{"compound": "BaSrPt2As2", "space_group": "P-3m1, trigonal", "method": "DFT (LDA)", "DOS near EF (about ±0.2 eV) [states/eV per atom]": 0.703}
{"compound": "LaPtGaN", "space_group": "P4/nmm", "method": "BEEF-vdW", "DOS near EF (about ±0.2 eV) [states/eV per atom]": 0.334}
{"compound": "Ca2La4Sn2CN", "space_group": "I4/mmm", "method": "HISS", "DOS near EF (about ±0.2 eV) [states/eV per atom]": 0.254}
{"compound": "Nb3TiMo4", "space_group": "P4/mmm", "method": "HISS", "DOS near EF (about ±0.2 eV) [states/eV per atom]": 0.775}
{"compound": "ZrCoSi2", "space_group": "R-3m, rhombohedral", "method": "HSEsol", "DOS near EF (about ±0.2 eV) [states/eV per atom]": 0.403, "Fermi-surface average of vF [10⁵ m/s]": 5.692, "isotropic shear modulus μ (Hill approximation) [GPa]": 108.1, "Hill Young's modulus EH [GPa]": 272.1, "C11 [GPa]": 376.3, "C12 [GPa]": 139.0}
{"compound": "Co2PdSn4", "space_group": "R-3m, rhombohedral", "method": "HSE03", "DOS near EF (about ±0.2 eV) [states/eV per atom]": 0.430}
{"compound": "Cu2Ga", "space_group": "P-3m1, trigonal", "method": "DFT-PBEsol", "DOS near EF (about ±0.2 eV) [states/eV per atom]": 0.221}
{"compound": "Pd3Al", "space_group": "Pm-3m, cubic", "system": "on the lattice of Pd3In", "method": "PBEsol+SOC", "DOS near EF (about ±0.2 eV) [states/eV per atom]": 0.876, "Fermi-surface average of vF [10⁵ m/s]": 3.147}